Simulation summary

formula; functional; d(ad–Cu), shortest, most stable site [angstrom]; adsorption height at the most stable site, measured from the clean surface's topmost atom [angstrom]; Bader charge at the most stable site [e]; magnitude of the Hirshfeld atomic spin population N↑ − N↓ of the adatom at the minimum-energy site [Bohr magnetons]
lone Pt adatom on 1.5% biaxially compressed Cu(110); r2SCAN+rVV10; 2.47; 1.24; -0.59; 0.00